Simulation summary

When MgTe (F-43m, no. 216) is calculated with r²SCAN (remark: without LO-TO splitting), the highest phonon wavenumber at q = 0 (without LO–TO splitting) is 238 cm^-1. Experiment gives MgTe (phase not stated) a zone-centre TO phonon of 235 cm⁻¹ (300 K, Raman spectroscopy). When SnCGeSi<sub>5</sub> (Pmm2, no. 25) is calculated with HSE, the enthalpy of formation is 0.3 eV per atom. When Mg<sub>2</sub>ZnN<sub>2</sub> (I4/mmm, no. 139) (uniaxial [100] strain of +1%) is calculated with PBE0-1/3, the calculated minimum direct energy gap is 2.689 eV. When Ga<sub>6</sub>PAs<sub>3</sub>Sb<sub>2</sub> (P3m1, no. 156) is calculated with GGA-PBEsol (remark: without LO-TO splitting), the highest phonon wavenumber at q = 0 (without LO–TO splitting) is 342 cm^-1. When Sr2SCl2 (R-3m) (on the lattice of Sr2SBr2) is calculated with HSE06+D3, the average nearest-neighbor distance is 2.933 Å and the mean Cl-site bond distance (CN = 3) is 2.900 Å. When CuCNSe (P6<sub>3</sub>mc, no. 186) (at the lattice parameters of CuCNS) is calculated with RS-DDH, the calculated energy band gap is 2.9 eV. We ran GGA-PBEsol on NbAu<sub>4</sub> (I4/m, no. 87) (uniaxial [001] strain of -0.8%) and found that its lowest Γ-point phonon frequency excluding acoustic modes (imaginary reported as negative) is 81.75 cm^-1. We ran HSE on Y<sub>2</sub>TaVO<sub>8</sub> (I-4m2, no. 119) (remark: doubtful: it includes the strain energy of another functional's geometry) and found that its energy of mixing ΔE<sub>mix</sub> (reference states: YVO<sub>4</sub> and YTaO<sub>4</sub>, both in space group I41/amd) is 1.288 meV/atom. We ran r²SCAN on MnCo2Sn (Fm-3m) (+3% biaxial strain in the (001) plane) and found that its DOS within ~0.2 eV of E<sub>F</sub> is 0.534 states/eV per atom, its avg. Fermi velocity v<sub>F</sub> is 4.227 10⁵ m/s, its spin polarization P close to the Fermi level is -3.51 %, its largest local magnetic moment (spin contribution) is 3.526 Bohr magnetons, its E<sub>strain</sub> is 16.95 meV/atom and its avg. in-plane stress (+ = tension) is 6.831 GPa. Experimentally, unstrained MnCo2Sn (L2_1, Fm-3m) has an ordered moment of 3.6 μB (for Mn). When ordered GaAs<sub>0.5</sub>Sb<sub>0.5</sub> (P4/nmm, no. 129) is calculated with HSE (remark: doubtful: it includes the strain energy of another functional's geometry), the enthalpy of formation is 0.0 eV per atom. We ran GAM on TiMoGe<sub>4</sub> (C2/m, no. 12) and found that its DOS within ~0.2 eV of E<sub>F</sub> is 0.323 states/eV per atom. We ran LAK on Mg<sub>4</sub>Rh<sub>2</sub>SnGe (P-6m2, no. 187) (remark: doubtful: it includes the strain energy of another functional's geometry) and found that its enthalpy of formation is -0.4 eV per atom.